{"formula": "LiF", "sg": "P42/mnm", "xc": "r²SCAN", "mass per unit volume [g cm⁻³]": 2.10, "signed distance to the hull of all other phases (positive above) [meV per atom]": 44, "atomisation energy per atom [eV/atom]": 4.36, "expt.": "LiF (Fm-3m): cohesive energy = 849 kJ/mol (298 K, enthalpy of atomization at 25 C); LiF (NaCl type, Fm-3m): density = 2.64 g/cm³"}
{"formula": "MgZnS2", "sg": "I-42d", "xc": "HSE", "calculated bandgap energy [eV]": 3.94}
{"formula": "tetragonal strontium beryllium fluoride SrBeF4", "sg": "I4_1/a", "xc": "r²SCAN", "ΔH_f [eV/atom]": -3.91}
{"formula": "tetragonal SrPdSn3 intermetallic", "sg": "I4mm", "xc": "r²SCAN", "net magnetic moment μ [μB per atom]": 0.00}
{"formula": "rhombohedral GeH6Sr", "sg": "R-3m", "xc": "r2SCAN+rVV10", "mass per unit volume [g cm⁻³]": 3.41, "signed distance to the hull of all other phases (positive above) [meV per atom]": 152, "atomisation energy per atom [eV/atom]": 2.61}
{"formula": "monoclinic Li3Mg2O6Sb", "sg": "C2/m", "case": "temperature: 300", "xc": "Boltzmann equation in PET-MAD, on a structure that the potential relaxed and DFT didn't", "relative coherence contribution to the lattice thermal conductivity at 300 K (BTE, machine-learned potential) [%]": 15, "four-phonon scattering fraction for heat-carrying phonons at 300 K (BTE, MLIP) [%]": 14, "thermal-conductivity-weighted median phonon mean free path at 300 K from the BTE with a machine-learning interatomic potential [nm]": 13.9}
{"formula": "Pb2MgTeO6", "sg": "R-3", "xc": "HSE", "calculated bandgap energy [eV]": 4.02}
{"formula": "Ruddlesden-Popper SrLa2Al2O7", "sg": "I4/mmm", "xc": "r²SCAN", "ΔH_f [eV/atom]": -3.51}